SnGaCuSe4 in I-4, no. 82 / r²SCAN and r²SCAN+rVV10 / low-frequency dielectric constant 12
MoInMg2O6 in P1, no. 1 / r²SCAN+U and HSE06 / low-frequency dielectric constant 17
ZrBiAgS4 in Imma, no. 74 / r2SCAN / low-frequency dielectric constant 33
RhLaS3 in Pnma, no. 62 / r2SCAN / low-frequency dielectric constant 23
Sr6NiRu2O12 in C2/m / r²SCAN+U and HSE06 / low-frequency dielectric constant 18
Ni2SiO4 in Pnma / r²SCAN+U and HSE06 / low-frequency dielectric constant 7 [lab value: static permittivity = 7.04 (olivine, ceramic, microwave frequency, 95.7% dense, Hakki-Coleman resonator)]
Ti2Ba3O7 in Fmm2, no. 42 / r2SCAN / low-frequency dielectric constant 36
Fe2NdBaO5 in Pmma, no. 51 / r²SCAN+U and PBEsol+U / low-frequency dielectric constant 28
MnZrF6·5H2O in C2, no. 5 / r²SCAN+U+rVV10 and HSE06 / low-frequency dielectric constant 7
Zn3TeS2 in Cc, no. 9 / r2SCAN / low-frequency dielectric constant 10
Pd2BaS4 in P2_1/m, no. 11 / r2SCAN / low-frequency dielectric constant 14
CrPSe3S in C2/m, no. 12 / r²SCAN+rVV10 and PBEsol+U / low-frequency dielectric constant 12
TaCuBa2O6 in Fm-3m, no. 225 / r²SCAN and HSE06 / low-frequency dielectric constant 35
Gd2Ba2Si4O13 in C2/c, no. 15 / r²SCAN and HSE06 / low-frequency dielectric constant 10
SrCoSbO5 in C2/c / r²SCAN+U and HSE06 / low-frequency dielectric constant 17
dolomite calcium magnesium carbonate in R-3, no. 148 / r2SCAN / low-frequency dielectric constant 7 [lab value: static permittivity = 8 (dolomite)]
ZrCuCsSe3 in Cmcm, no. 63 / r²SCAN and r²SCAN+rVV10 / low-frequency dielectric constant 72
NdOF in Pnma / r2SCAN / low-frequency dielectric constant 16
PdTb2BaO5 in P4/mbm, no. 127 / r2SCAN / low-frequency dielectric constant 23
Ti2ZrPb3O9 in Cm, no. 8 / r2SCAN / low-frequency dielectric constant 108
lanthanum trifluoride in P6_3/mmc, no. 194 / r2SCAN / low-frequency dielectric constant 16 [lab value: LaF3 (hexagonal, P-3c1): static permittivity = 13]
lithium indium tungstate in C2/c, no. 15 / r2SCAN / low-frequency dielectric constant 15
Ag2Ga2Se3S in C2 / r2SCAN / low-frequency dielectric constant 10
Co4SnSe8 in F-43m / r2SCAN / low-frequency dielectric constant 18
ZnCoAl4O8 in F-43m / r²SCAN+U and HSE06 / low-frequency dielectric constant 9
LiNd2IrO6 in P21/c / r²SCAN and HSE06 / low-frequency dielectric constant 19
antifluorite disodium sulfide / r2SCAN / low-frequency dielectric constant 6 [lab value: static permittivity = 5]
RhY2SbO7 in Imma, no. 74 / r2SCAN / low-frequency dielectric constant 15
Sc4O4S3 in Amm2, no. 38 / r2SCAN / low-frequency dielectric constant 28
GaP in P42/mnm / r2SCAN / low-frequency dielectric constant 11 [lab value: GaP (cubic, F-43m): static permittivity = 11.11]
CsTmZnSe3 in Cmcm / r²SCAN and r²SCAN+rVV10 / low-frequency dielectric constant 10
cadmium cyanamide in R-3m, no. 166 / r2SCAN / low-frequency dielectric constant 11